| Formula | System | Theory | Remark | Result |
|---|---|---|---|---|
| the gas-phase protolysis MnCp2 + CH3C(O)OH → Mn(CH3C(O)O)Cp + CpH | - | PW6B95-D3(BJ)//ωB97X-D3(BJ) | the same calculation in ωB97M-V missed its lab check on activation energies; a ground state's spin is unsure | activation enthalpy at 298 K (from separated reactants, sextet path) 1.0 kJ/mol |
| protolysis reaction NbBr5(g) + (CH3)2NNH2(g) → Nb(CH3N(CH3)NH)Br4(g) + HBr(g) | - | ωB97M-V//ωB97X-D3(BJ) | this method missed its lab check on activation energies | enthalpy of activation at 298 K (singlet pathway, from separated reactants) -18.8 kJ/mol |
| Si(CH2)(CH3)3 + HCl abstraction channel of the gas-phase Cl + Si(CH3)4 reaction | - | PW6B95-D3(BJ)//ωB97X-D3(BJ) | the same calculation in ωB97M-V missed its lab check on activation energies; the saddle lies below the separated products | H(TS) − H(separated reactants) at 298 K on the doublet (S = 1/2) surface -25.2 kJ/mol |
| RuOF4 + Zn(C2H5)2 → RuO(C2H5)F3 + Zn(C2H5)F (gas-phase ligand exchange) | - | r2SCAN-D4//ωB97X-D3(BJ) (ωB97X-V for some structures) | not checked against measurements; a lower saddle may exist | enthalpy of activation at 298 K (singlet pathway, from separated reactants) -35.5 kJ/mol |
| gas-phase protolysis InCp + CH3CH2OH → In(CH3CH2O) + CpH | - | r2SCAN-D4//ωB97X-D3(BJ) | the same calculation in ωB97M-V missed its lab check on activation energies; the saddle lies below the separated products | enthalpy of activation at 298 K (singlet pathway, from separated reactants) 37.4 kJ/mol |
| the gas-phase protolysis Ru(OH)F4 + H2O → Ru(OH)2F3 + HF | - | CCSD(T)//ωB97X-D3(BJ) | the same calculation in ωB97M-V missed its lab check on activation energies; the saddle lies below the separated products; its basis overbinds saddles with such heavy atoms, so the barrier is probably too low | H(TS) − H(separated reactants) at 298 K on the quartet path -56.3 kJ/mol |
| WH2Br3 + AlH3 → WH3Br2 + AlH2Br (gas-phase ligand exchange) | - | CCSD(T)//ωB97X-D3(BJ) | not checked against measurements; the saddle lies below the separated products; strong spin-orbit coupling is left out; its basis overbinds saddles with such heavy atoms, so the barrier is probably too low | H(TS) − H(separated reactants) at 298 K on the doublet (S = 1/2) surface -108.1 kJ/mol |
| gas-phase oxidative addition CoCp(CO) + HBr → CoHCpBr(CO) | - | PW6B95-D3(BJ)//ωB97X-D3(BJ) | the same calculation in ωB97M-V missed its lab check on activation energies | enthalpic barrier at 298 K from infinitely separated reactants along the triplet reaction path 10.9 kJ/mol |
| gas-phase abstraction Ru(cod)(CO)3 + NH2 → Ru(cyclo[CH2CH2CHCHCH2CHCHCH])(CO)3 + NH3 | cod: 1,5-cyclooctadiene | PW6B95-D3(BJ)//ωB97X-D3(BJ) | the same calculation in ωB97M-V missed its lab check on activation energies | H(TS) − H(separated reactants) at 298 K on the doublet (S = 1/2) surface 0.2 kJ/mol |
| the gas-phase protolysis WH2Cp2 + (CH3)2NNH2 → WH(CH3N(CH3)NH)Cp2 + H2 | - | PW6B95-D3(BJ)//ωB97X-D3(BJ) | the same calculation in ωB97M-V missed its lab check on activation energies | enthalpy of activation at 298 K (singlet pathway, from separated reactants) 257.3 kJ/mol |
| the gas-phase protolysis Al(CH3)2Cl + CH3SH → Al(CH3S)(CH3)Cl + CH4 | - | ωB97M-V//ωB97X-D3(BJ) | this method missed its lab check on activation energies | enthalpy of activation at 298 K (singlet pathway, from separated reactants) 22.5 kJ/mol |
| HfH2Cl2 + SiH4 → HfH3Cl + SiH3Cl (gas-phase ligand exchange) | - | CCSD(T)//ωB97X-D3(BJ) | not checked against measurements; the saddle lies below the separated products; its basis overbinds saddles with such heavy atoms, so the barrier is probably too low | enthalpy of activation at 298 K (singlet pathway, from separated reactants) 107.0 kJ/mol |
| the gas-phase protolysis SiH2Cl2 + PH3 → PH2SiH2Cl + HCl | - | r2SCAN-D4//ωB97X-D3(BJ) | the same calculation in ωB97M-V missed its lab check on activation energies | enthalpy of activation at 298 K (singlet pathway, from separated reactants) 126.9 kJ/mol |
| the gas-phase ligand exchange SiH2I2 + BCl3 → SiHClI2 + BHCl2 | - | ωB97M-V//ωB97X-D3(BJ) | not checked against measurements | enthalpy of activation at 298 K (singlet pathway, from separated reactants) 92.6 kJ/mol |
| the gas-phase ligand exchange SnH3(CH3) + SiH4 → SnH4 + SiH3CH3 | - | r2SCAN-D4//ωB97X-D3(BJ) | not checked against measurements | enthalpy of activation at 298 K (singlet pathway, from separated reactants) 256.4 kJ/mol |
| gas-phase ligand-exchange reaction Rh(acac)(1,5-cod) + SiH2I2 → Rh(1,5-cod)I + SiH2IOC(CH3)(CHC(CH3)(O)) | acac: acetylacetonate, cod: 1,5-cyclooctadiene | ωB97M-V//ωB97X-D3(BJ) | not checked against measurements | enthalpy of activation at 298 K (singlet pathway, from separated reactants) 35.0 kJ/mol |
| reaction of WCl5 with CH3CH2OH to form W(CH3CH2O)Cl4 and HCl in the gas phase | - | PBE0-D3(BJ)//ωB97X-D3(BJ) | the same calculation in ωB97M-V missed its lab check on activation energies; strong spin-orbit coupling is left out | H(TS) − H(separated reactants) at 298 K on the doublet (S = 1/2) surface -18.5 kJ/mol |
| GeH4 + Al(C2H5)3 → GeH3CH2CH3 + AlH(C2H5)2 (gas-phase ligand exchange) | - | PBE0-D3(BJ)//ωB97X-D3(BJ) | not checked against measurements | enthalpy of activation at 298 K (singlet pathway, from separated reactants) 89.4 kJ/mol |
| homogeneous gas reaction Pt(CH3)2(CO)2 + SiCl2 → Pt(SiCl2CH3)(CH3)(CO)2 (bond insertion) | - | ωB97M-V//ωB97X-D3(BJ) | this method missed its lab check on activation energies | enthalpy of activation at 298 K (singlet pathway, from separated reactants) -6.3 kJ/mol |
| Pt(CH2CHCH2)2 + HCl → PtH(CH2CHCH2)2Cl (gas phase, oxidative addition) | - | PBE0-D3(BJ)//ωB97X-D3(BJ) | the same calculation in ωB97M-V missed its lab check on activation energies | enthalpy of activation at 298 K (singlet pathway, from separated reactants) 79.6 kJ/mol |
| gas-phase protolysis Pt(CH3O)(MeCp)(CH3)2 + CH3OH → Pt(CH3O)2(MeCp)(CH3) + CH4 | - | ωB97M-V//ωB97X-D3(BJ) | this method missed its lab check on activation energies; part of the path wasn't followed, so the barrier may be higher | enthalpy of activation at 298 K (singlet pathway, from separated reactants) 164.5 kJ/mol |
| gas-phase abstraction Rh(acac)(cod) + CH3 → Rh(cyclo[CH2CH2CHCHCH2CHCHCH])(acac) + CH4 | acac: acetylacetonate, cod: 1,5-cyclooctadiene | r2SCAN-D4//ωB97X-D3(BJ) | the same calculation in ωB97M-V missed its lab check on activation energies | H(TS) − H(separated reactants) at 298 K on the doublet (S = 1/2) surface 15.3 kJ/mol |
| reaction of RuCl4 with H2O2 to form Ru(OOH)Cl3 and HCl in the gas phase | - | r2SCAN-D4//ωB97X-D3(BJ) | the same calculation in ωB97M-V missed its lab check on activation energies; a ground state's spin is unsure; spin-contaminated; part of the path wasn't followed, so the barrier may be higher | enthalpy of activation at 298 K (singlet pathway, from separated reactants) -12.3 kJ/mol |
| Pt(CH3)2(CO) + CH3CH2I → Pt(C2H5)(CH3)2I(CO) (gas phase, oxidative addition) | - | CCSD(T)//ωB97X-D3(BJ) | the same calculation in ωB97M-V missed its lab check on activation energies; backside and radical paths weren't searched; its basis overbinds saddles with such heavy atoms, so the barrier is probably too low | enthalpy of activation at 298 K (singlet pathway, from separated reactants) 21.2 kJ/mol |